First-principles data

1. orthorhombic TiRuSi(001) surface (space group Pnma), thickness t = 3.6 Å: r2SCAN WF 3.96 eV
2. tetragonal PtNiSi(100) surface (space group I-4m2), thickness t = 3.9 Å: r2SCAN WF 5.21 eV
3. gray As (space group R-3m), sheet, 2 layers: LDA (remark: doubtful) WF 4.37 eV [lab value: As (R-3m): work function = 3.75 eV (photoelectric)]
4. tetragonal IrPd2NiGe2(001) surface (space group P-4m2), thickness t = 12.7 Å: PBEsol WF 4.76 eV
5. rhombohedral IrNi3(11-20) surface (space group R-3m), thickness t = 6.5 Å: optB88-vdW WF 4.51 eV
6. hexagonal CoFe(11-20) surface (space group P-6m2), thickness t = 5.0 Å: r2SCAN WF 4.22 eV
7. hexagonal NiFe(11-20) surface (space group P-6m2), thickness t = 4.9 Å: RPBE WF 3.75 eV
8. Au2AgSn (space group P-6m2), (11-20) surface, 4.2 Å film: PBE+D3(BJ) WF 4.37 eV